According to ωB97M-V/SMD//B3LYP-D4, the second transition state in the aqueous cleavage of the Si-N bond of Si(NH2)2F-NH2 (a cluster model of silicon nitride) by F⁻ (3 further explicit waters, etchant at 1 mol/L, associative path; at this point: 2 H transfers) has a Si-N Wiberg bond order (bond to the leaving group) of 0.80, an intrinsic atomic orbital charge on the central Si of 1.80 e and an intrinsic atomic orbital charge on the leaving N of -1.05 e.
According to rev-vdW-DF2, CF3C(O)2CHC(O)CF(O)O(a) → CF3C(O)2CHCO(a) + OCFO(a) on the copper (111) surface has a C-C distance in the transition state (breaking bond) of 2.02 Å, a magnitude of the transition state's imaginary frequency (rigid slab) of 561 cm-1, a net Bader charge on the adsorbate in the transition state of -2.39 e and a zero-point correction to the forward barrier of -0.05 eV.